{"formula": "In2Ga3P2Sb3", "sg": "No. 8", "xc": "HSE06 hybrid DFT", "computed smallest direct gap [eV]": 0.583}
{"formula": "Cr8Ru", "sg": "No. 139", "case": "neutral carbon interstitial defect, 27 atoms per supercell", "xc": "HSE06 hybrid DFT", "density of states within about 0.4 eV of the Fermi level [states/eV per atom]": 0.606}
{"formula": "Mg2GaSbN4", "sg": "No. 31", "case": "gold-on-magnesium substitution, 1 out of 8", "xc": "EV93", "net spin moment of the cell [μB]": 0.998, "largest spin moment on one atom [μB]": 0.312}
{"formula": "ordered Mg0.75Cd1.25Si", "sg": "No. 215", "xc": "DFT (PBEsol)", "bulk modulus [GPa]": 65}
{"formula": "TaNb3O8", "sg": "Immm", "xc": "r2SCAN meta-GGA", "density of states within about 0.4 eV of the Fermi level [states/eV per atom]": 0.294}
{"formula": "IrCo2Ni", "sg": "No. 187", "case": "(11-20) facet, 6.5 Å thick layer", "xc": "HSE06 hybrid DFT", "work function [eV]": 4.33}
{"formula": "Sr2Pd2Al", "sg": "No. 43", "xc": "r2SCAN+rVV10", "computed band gap [eV]": 0.00}
{"formula": "Zn2HfGeO6", "sg": "R3", "xc": "rMS-RPBEl", "hole mass (harmonic mean over directions) [m_e]": 1.339, "energy of mixing from ZnGeO3 and ZnHfO3 in the R-3 structure [meV/atom]": 30.76}
{"formula": "PtGeTe", "sg": "No. 29", "xc": "PET-MAD-S 1.6 (machine-learned potential)", "shear modulus (Hill average) [GPa]": 63.54, "Young's modulus (Hill average) [GPa]": 160.3, "Poisson's ratio (Hill average)": 0.261, "longitudinal speed of sound in a polycrystal [km/s]": 4.335, "transverse speed of sound in a polycrystal [km/s]": 2.464, "elastic Debye temperature [K]": 296.0}
{"formula": "NbSn", "sg": "No. 63", "case": "(010) facet, 10.2 Å thick layer", "xc": "r2SCAN meta-GGA", "density of states within about 0.2 eV of the Fermi level [states/eV per atom]": 0.780}
{"formula": "Ca2Ru4B2Sn3Si", "sg": "No. 107", "xc": "PET-OMat-S (machine-learned potential)", "bulk modulus [GPa]": 111}
{"formula": "Si3Ge2Sn", "sg": "P1", "case": "neutral Si vacancy (site 4 of 6), 48-atom cell", "xc": "DFT (PBEsol)", "computed gap between filled and empty levels [eV]": 0.000}
{"formula": "Mg4Au3Ga", "sg": "No. 123", "case": "(110) facet, 4.6 Å thick layer", "xc": "HSE06 hybrid DFT", "remark": "doubtful: it includes the strain energy of another functional's geometry", "surface energy [J/m²]": 0.81}
{"formula": "Ta2W2Mo3P7", "sg": "P3m1", "case": "Hf substituting for W (site 1 of 2), 1 in 8", "xc": "optB88-vdW", "density of states within about 0.4 eV of the Fermi level [states/eV per atom]": 0.348}
{"formula": "YPdAl5", "sg": "No. 123", "case": "indium-on-palladium substitution, 1 out of 4", "xc": "HSE06 hybrid DFT", "density of states within about 0.4 eV of the Fermi level [states/eV per atom]": 0.283}
{"formula": "Zr6GaBi", "sg": "Pm-3", "case": "Hg substituting for Ga, 1 in 4", "xc": "DFT-LDA", "density of states within about 0.4 eV of the Fermi level [states/eV per atom]": 1.205}